Task: estimate the py-sc-fermi, on r2SCAN's energies with HSE06's band edges result for BeZnGe2As4 in I-4 (put: acceptor, on: cation, density: saturated, kelvin: 300, level: hse06-edges).
Answer: log10 valence-band hole density (cm⁻³, T = 300 K) 19.3 and Fermi level position above the valence band edge at 300 K 0.00 eV